{"formula": "Mo3VS5Se3", "sg": "P3m1", "case": "neutral Se vacancy (site 2 of 3), 36-atom cell, from the pure elements", "xc": "mBEEF", "remark": "doubtful: it includes the strain energy of another functional's geometry", "defect formation enthalpy ΔHf [eV]": 2.4}
{"formula": "2H-TaS2", "sg": "P6_3/mmc", "case": "Zr substitutional on Ta, 1 in 8", "xc": "DFT-LDA", "remark": "doubtful: the cells may differ in a second way, such as a distortion that only some of them made, so their differences needn't come from the stated change", "electronic density of states near the Fermi level (within about 0.4 eV) [states/eV per atom]": 0.609}